Computed values

## EtCpH* on Ir(100), EtCpH: 1-ethylcyclopentadiene
rev-vdW-DF2 results
remark: this method missed its lab check on binding energies
harmonic free energy of adsorption at 10 Pa (200 °C): -1.67 eV
harmonic free energy of adsorption at 10 Pa (300 °C): -1.37 eV
harmonic free energy of adsorption at 10 Pa (400 °C): -1.06 eV

## AlHI<sub>2</sub>* on Al/Cu-terminated θ-CuAl<sub>2</sub>(101)
RPBE//rev-vdW-DF2 results
remark: the same calculation in rev-vdW-DF2 missed its lab check on binding energies
harmonic free energy of adsorption at 10 Pa (200 °C): 0.42 eV
harmonic free energy of adsorption at 10 Pa (300 °C): 0.68 eV
harmonic free energy of adsorption at 10 Pa (400 °C): 0.93 eV

## MoO<sub>2</sub>Br<sub>2</sub> on Si-terminated Mo<sub>5</sub>Si<sub>3</sub>(110)
optB88-vdW//rev-vdW-DF2 results
remark: the same calculation in rev-vdW-DF2 missed its lab check on binding energies
harmonic free energy of adsorption at 10 Pa (200 °C): -1.32 eV
harmonic free energy of adsorption at 10 Pa (300 °C): -1.01 eV
harmonic free energy of adsorption at 10 Pa (400 °C): -0.71 eV

## HF on Rh(100)
rev-vdW-DF2 results
remark: this method missed its lab check on binding energies
harmonic free energy of adsorption at 10 Pa (200 °C): 0.67 eV
harmonic free energy of adsorption at 10 Pa (300 °C): 0.85 eV
harmonic free energy of adsorption at 10 Pa (400 °C): 1.02 eV

## Al(CH3CH(CH2)CH3)2(EtCp) adsorbed on Al/Ru-terminated RuAl(110)
r2SCAN+rVV10//rev-vdW-DF2 results
remark: the same calculation in rev-vdW-DF2 missed its lab check on binding energies; an adsorbate's ring lies on the surface, and has nearly left its metal; some starts fell apart, so it may be short-lived; the slab's lower magnetic state isn't used
harmonic free energy of adsorption at 10 Pa (200 °C): -2.38 eV
harmonic free energy of adsorption at 10 Pa (300 °C): -2.02 eV
harmonic free energy of adsorption at 10 Pa (400 °C): -1.66 eV